First-principles data

At the r2SCAN+D3(BJ) level, an ultrathin sheet of Na₂H₆PtO₆ (P3̄) (1 layer) shows an E_vac − E_VBM of 5.21 eV. At the TM level, Y₃Sc₂InN₆(100) surface (C2/m) (10.0 Å film) shows an E_vac − E_VBM of 3.22 eV. At the HSEsol level, GaPbIO₆(112̄0) surface (P312) (7.8 Å film) shows an E_vac − E_VBM of 8.07 eV. At the DFT (r2SCAN) level, LiBaGaP₂(100) surface (C2/m) (5.4 Å film) shows an E_vac − E_VBM of 3.72 eV. According to DFT (PBEsol), Sr₂ZrO₄(010) surface (Pbam) (5.1 Å film) has an E_vac − E_VBM of 4.19 eV. At the HSE12s level, Nb₂Te₃(010) surface (P2₁/m) (3.6 Å film) (remark: doubtful: this k-mesh is coarse for a metal) shows an E_vac − E_VBM of 4.91 eV. At the rev-vdW-DF2 level, an ultrathin sheet of PH₄Br (P4/nmm) (1 layer) shows an E_vac − E_VBM of 6.47 eV. According to DFT (PBEsol), the (110) surface of IrInO4 (I41md) (9.3 Å film) has an E_vac − E_VBM of 6.18 eV.